DFT results

According to DFT-r2SCAN, FrAcHf2O6 (Pmn21) has a net magnetic moment μ of 0.00 μ_B/atom. At the r2SCAN+rVV10 level, Zn$_{3}$PI$_{3}$ (P3$_{1}$, No. 144) shows a net magnetic moment μ of 0.00 μ_B/atom.